compound  symmetry  case  theory  remark  result
ZrAl  Cmcm  off-center N on Al's site  r²SCAN + defect scattering theory  not checked against measurements; may depend on the cell's size  Δρ0,avg/c in the dilute limit 64.3 μΩ cm per at.%; residual resistivity increase per at.% of defects along [100], dilute limit 23.9 μΩ cm per at.%; b-axis residual resistivity per atomic percent in the dilute limit 89.4 μΩ cm per at.%; c-axis residual resistivity per atomic percent in the dilute limit 79.5 μΩ cm per at.%
H-passivated Al0.25Ga0.75N(0001), except at the reaction site  -  reaction NH3(g) + CH3* → NH2* + CH4(g) (exchange with a surface group; the molecule's H atom bonds to the surface group's C atom, and the rest of the molecule stays on the surface) at a surface Ga atom, H adatoms at 0.75 per surface atom, one of them on an adjacent Ga, 1.04 nm² cell  r²SCAN+rVV10  not checked against measurements; one random arrangement of the alloy  precursor-state adsorption energy before reaction (negative = bound) -2.09 eV; reaction energy from separated reactants to separated products -0.79 eV; reaction energy to the adsorbed product state, referenced to the separated reactants, before desorption -0.71 eV
polar orthorhombic ZrO2 (space group Pca2_1) with 6.25% of the cations replaced by Y and 6.25% by Ta  -  (001) film, -2% biaxial strain, Zr28Y2Ta2O64 SQS cell, homogeneous polarization switching via the tetragonal phase  PBEsol  the same calculation in r2SCAN+rVV10 missed its lab check; real films switch at far lower fields  homogeneous-switching coercive field from the path's steepest slope, forward 9.9 MV/cm; homogeneous-switching coercive field from the path's steepest slope, backward 9.9 MV/cm
HgIn  R-3m  structure optimized with r2SCAN  r²SCAN + spin-orbit coupling + Boltzmann transport with a constant mean free path  the same calculation in r2SCAN missed its lab check  Hall carrier concentration nH at 295 K (from the magnitude of the mean RH) 16.7 ×10²² cm⁻³; μH/λ at 295 K (mean free path λ in nm) 0.438 cm2/V·s
baddeleyite (zirconia)  -  H–vacancy complex (H_i–V_O), charge -2, spin 1/2, on the O site with 4 Zr at a mean 2.21 Å, about C1 symmetry, nucleus: O with 3 Zr at 2.05 to 2.15 Å, 5.19 Å from the atom with the most spin  HSE06  -  ¹⁷O principal hyperfine coupling constant (smallest in magnitude) -6.93 MHz; oxygen-17 hyperfine interaction tensor eigenvalue with the middle absolute value -7.09 MHz; largest-magnitude principal value of the ¹⁷O hyperfine tensor -10.0 MHz; core contribution to the ¹⁷O Fermi contact term 0.44 MHz
gaseous Cu(O2CH)2⁺  -  singlet, cation of: bis(formato)copper  PBE0-D3(BJ)//ωB97X-D3(BJ)  -  relative electronic energy of the triplet (singlet = 0) 0.54 eV
asymmetric 43.2° grain boundary (5 -8 4)/(-10 -2 1) (Σ35) in L12 Zr3Al  -  -  r2SCAN  -  largest interstitial void radius (void center to nearest nucleus) 2.41 Å
Cu2O(100) with 5.6 bridging OH per nm² (a model of copper's native oxide)  -  reaction [C5H7O2]* + Ru(tmm)(CO)3 → [C5H7O2]Ru(tmm)(CO)2* + CO (Ru(tmm)(CO)3 = tricarbonyl(trimethylenemethane)ruthenium) at a full inhibitor layer of acetylacetone (enol) (bound by Hacac + OH* → C5H7O2* + H2O; 2.8 per nm²), 1.43 nm² cell, gas at 10 Pa  transition-state theory on optB88-vdW//r²SCAN+rVV10  not checked against measurements; an unconfirmed saddle; the separated products may be too high; with estimated vibrations  log10 of the site-normalised net rate (s⁻¹) at 150 °C, parallel reactions not considered -20.9; log10 of the site-normalised net rate (s⁻¹) at 250 °C, parallel reactions not considered -17.2; log10 of the site-normalised net rate (s⁻¹) at 350 °C, parallel reactions not considered -14.6
amorphous InGaZnO4 of low density (5.53 g/cm³)  -  O atom (bonded to 1 In, 1 Ga and 1 Zn; to 1 In, 1 Ga and 2 Zn without the defect; 1.64 Å from the defect) at interstitial H (charge +1; as a hydroxyl; nearest metals Ga at 2.5 Å, In at 2.7 Å, In at 2.7 Å, In at 2.8 Å and Zn at 3.1 Å)  r2SCAN  not checked against measurements; a learned potential made the glass; without the cell's charged background, about 0.2 eV higher per unit of positive charge; with the core hole its sign may differ  initial-state O 1s core-level binding energy shift relative to the O average in the defect-free film 0.42 eV; initial-state chemical shift of the O 1s XPS binding energy from the same atom's defect-free value 0.23 eV
reaction MoCp(CO)* → Mo(Cp)* + CO* on Mo(321)  -  -  harmonic transition-state theory on r²SCAN+rVV10//rev-vdW-DF2  the same calculation in rev-vdW-DF2 missed its lab check on barriers; the barrier may be far too high, as the path may not begin at the reactant's lowest pose  log10 of the rate constant of the forward reaction in s⁻¹ at 200 °C 5.4; log10 of the rate constant of the forward reaction in s⁻¹ at 300 °C 6.6; log10 of the rate constant of the forward reaction in s⁻¹ at 400 °C 7.5; base-10 logarithm of the per-site reverse rate constant in s⁻¹ at 300 °C and unit coverages 10.1
clean ruthenium (0001) surface  -  reaction Ru(acac)2(CO)2 → Ru(acac)2(CO)* + CO* (Ru(acac)2(CO)2 = bis(acetylacetonato)dicarbonylruthenium), slab cell with a surface area of 1.57 nm²  r²SCAN+rVV10  -  Ru–C separation at the saddle point for the bond that breaks 2.91 Å; lower limit of the transition-state imaginary frequency 81 cm-1
the reaction Mo(NH3)Br4* → Mo(NH2)Br4* + H* on Mo/N-terminated β-Mo2N(001)  -  -  r²SCAN+rVV10//rev-vdW-DF2  the same calculation in rev-vdW-DF2 missed its lab check; may include the slab's own magnetism  activation barrier relative to the adsorbed reactant 1.34 eV
the aqueous oxidation of the Si-H bond of SiH(GeH3)2-H (a cluster model of SiGe) by HO2⁻  -  3 further explicit waters, etchant at 1 mol/L, multistep oxidation  LC-ωPBE-D3(BJ)/SMD//B3LYP-D4  this method missed its lab check  Gibbs free energy of association of the separated reactants into the reactant complex at 25 °C 20.1 kJ mol⁻¹; ΔG_TS1 relative to the sum of the isolated reactants (Si–O bond making, T = 25 °C) 36.0 kJ mol⁻¹; Gibbs free energy change for forming the intermediate adduct from the separated reactants at 25 °C 27.2 kJ mol⁻¹; ΔG(TS2) vs. separated reactants (O–H formation, Si–H and O–O scission, H transfer, 25 °C) 113.3 kJ mol⁻¹; G(product complex) − G(separated reactants) at 25 °C -412.9 kJ mol⁻¹
alpha-quartz SiO2  P3221  vacancy of Si next to interstitial Li, charge -2, spin 1/2, about C1 symmetry, nucleus: O with 1 Si at 1.60 Å and 1 Li at 1.89 Å, with the most spin  HSE06  HSE06, which gave the structure, may spread the hole too far  atomic p spin population ρp (PAW sphere) 0.513 electrons
amorphous In-Ga-Zn oxide (In:Ga:Zn = 5:1:3)  -  O atom (bonded to 3 In; 2.65 Å from the defect) at an O vacancy (charge +2; the missing O was bonded to 1 Ga and 2 Zn; nearest metals Zn at 2.4 Å, Zn at 2.5 Å, Ga at 2.7 Å, In at 2.9 Å and Ga at 3.4 Å)  HSE06 on r²SCAN geometries  such values missed their lab check; a learned potential made the glass  ¹⁷O quadrupole coupling C_Q (eQV_zz/h) 5.47 MHz
gaseous Ni(CO)3(OH2)  -  name: aquatricarbonylnickel  binary-encounter-Bethe (BEB) theory on Hartree-Fock orbitals with an ωB97M-V threshold  not checked against measurements; its ionization threshold is unsure; Hartree-Fock's electronic state may differ from DFT's  total electron-impact ionization cross section Q_ion(50 eV) 10.8 Å²; total electron-impact ionization cross section Q_ion(70 eV) 12.4 Å²; total electron-impact ionization cross section Q_ion(100 eV) 13.2 Å²; total electron-impact ionization cross section Q_ion(200 eV) 12.0 Å²; total electron-impact ionization cross section Q_ion(500 eV) 7.99 Å²; total electron-impact ionization cross section Q_ion(1000 eV) 5.13 Å²
Zr-doped ZnO (P63mc, 2.78% of Zn sites substituted, 1.2×10²¹ cm⁻³)  -  neutral dopants arranged periodically, fixed undoped r2SCAN cell, without spin-orbit interaction  LAK on r²SCAN geometries  not checked against measurements  penetration of the Fermi level into the rigid conduction band of the undoped host filled with as many electrons 1.645 eV; DOS(EF) of the pristine host under equivalent rigid-band electron doping 3.1e+21 per eV per cm³
beta-ditantalum hydride  -  -  rev-vdW-DF2  -  volume per atom 13 Å^3/atom
isolated Cr atom on substrate-free single-layer h-BN with a 21.8° misorientation tilt boundary of pentagons and heptagons having homonuclear B-B bonds  -  -  HSE06+rVV10 on r²SCAN+rVV10 geometries  not checked against measurements; assumes that the spin changes freely  Ea for penetration of the sheet from above, from the landing site 3.46 eV; energy barrier for penetration through the sheet from below, measured from the landing site 3.30 eV
tetragonal (P42/nmc) HfO2 with La on 6.25% of the cation sites and compensating vacancies on 1.56% of the O sites  -  clamped to the polar phase's (111) plane at 0% biaxial strain, in its own lowest orientation, one quasi-random Hf30La2O63 cell  LDA  not checked against measurements; the tetragonal cell is distorted, and is tetragonal only on average  ε∞ (mean) 5.14
reaction Rh(MeCp)* + H* → Rh* + MeCpH* on Rh(111)  -  MeCpH: 1-methylcyclopentadiene  optB88-vdW//rev-vdW-DF2  the same calculation in rev-vdW-DF2 missed its lab check; the saddle is only one stage's, and another may be higher; DFT didn't follow the whole path  E_act vs. separately adsorbed reactants 1.30 eV
gaseous B(allyl)Me2  -  name: (allyl)dimethylborane  binary-encounter-Bethe (BEB) theory on Hartree-Fock orbitals with an ωB97M-V threshold  not checked against measurements  total electron-impact ionization cross section Q_ion(70 eV) 15.1 Å²; total electron-impact ionization cross section Q_ion(100 eV) 14.6 Å²; total electron-impact ionization cross section Q_ion(200 eV) 11.5 Å²; total electron-impact ionization cross section Q_ion(500 eV) 6.69 Å²; total electron-impact ionization cross section Q_ion(1000 eV) 4.04 Å²
bixbyite indium oxide  -  substitutional Fe impurity at the In site, at the In site with 6 O neighbors (average distance 2.18 Å), spin moment 3 μB in the +2 charge state and 4 μB in the +1 charge state, with the +1 charge state in a metastable structure  r2SCAN  a lower electronic state was found; from an extrapolated curve; such values missed their lab check  reorganisation energy λ for q = +2, starting at the q = +1 equilibrium geometry 0.80 eV; mean number of phonons emitted (Huang–Rhys factor) on relaxing in charge state +2 from the charge +1 geometry 21
In-Ga-Zn oxide (amorphous, 3:2:1 metal atomic ratio)  -  In atom (bonded to 6 O at 2.08 to 2.42 Å), sample 1, generated by quenching, no defect introduced  r2SCAN  such values missed their lab check, which had only other elements; a learned potential made the glass  ¹¹⁵In nuclear quadrupole coupling constant (C_Q) -166 MHz; η (EFG) 0.44